First-principles data

[r²SCAN+rVV10] O-precovered Ru(0001) (0.25 ML, hcp sites, 2×2), C atom (bonded to O and W; one of 3 alike) of intact adsorbed W(CO)6, adsorption density 0.99 nm⁻² (remark: at best metastable, as a reacted form is lower): r(C-O) = 1.14 Å, r(C-W) = 2.06 Å, height above the topmost non-hydrogen atom of the adsorbate-free surface = 2.6 Å